Computed values

According to PBEsol, a (110) film of GdPdBi (about 12 Å thick, with Y for the outermost Gd) has a magnetization M of 1.4 μB per atom.
At the BLYP level, the (001) surface of MnIr4 in I4/m (3.8 Å film) (remark: not the ground state; doubtful) shows a magnetization M of 0.7 μB per atom.
According to HISS, the Fe3AlGe(10-11) surface in R-3m, rhombohedral (thickness t = 4.2 Å) has a magnetization M of 1.7 μB per atom.
At the r2SCAN level, Co5PtNi2 in Cm shows a magnetization M of 1.4 μB per atom.
According to BEEF-vdW, the (100) surface of LiCe2O3H in Immm (6.9 Å film) has a magnetization M of 0.3 μB per atom.
According to r2SCAN+D3(BJ), Sr2FeO3Br in P4/nmm has a magnetization M of 0.7 μB per atom.
At the r2SCAN level, the VAu3(0001) surface in P63/mmc, hexagonal (thickness t = 6.9 Å) (remark: not the ground state) shows a magnetization M of 0.8 μB per atom.
At the PBEsol level, Fe5Co6Si in Immm shows a magnetization M of 1.9 μB per atom.